Q: What does DFT (r2SCAN) give for a (100)-oriented slab of Ag4Zn5 (approx. thickness: 8 Å, orientation: {110} (parent cubic basis), substitution: Au for outermost Ag)?
A: The electron work function is 4.32 eV.

Task: estimate the HSE03 result for the Ni2Ru5 (11-20) surface [R-3m, No. 166] (6.6 Å slab).
Answer: electron work function 4.44 eV

Task: estimate the DFT (r2SCAN) result for the CaGe3V (10-10) surface [P6_3/mmc, No. 194] (5.3 Å slab).
Answer: electron work function 4.09 eV

Q: What does hybrid DFT (HSE06) give for the (001) surface of NbMoSi [Pnma] (12.0 Å film)?
A: The electron work function is 4.50 eV.

Q: What does DFT (PBEsol) give for a freestanding sheet of S6Se2Sn3Ta (remark: doubtful)?
A: The electron work function is 5.41 eV.

Task: estimate the HISS result for the In4PdPt2 (10-11) surface [R-3m, No. 166] (3.6 Å slab).
Answer: electron work function 4.00 eV

Task: estimate the hybrid DFT (HSE06) result for the NiRh (100) surface [I4_1/amd, No. 141] (3.6 Å slab) (remark: doubtful).
Answer: electron work function 4.55 eV

Q: What does AM05 give for the (100) surface of BaScAu [P4/nmm] (12.0 Å film)?
A: The electron work function is 1.35 eV.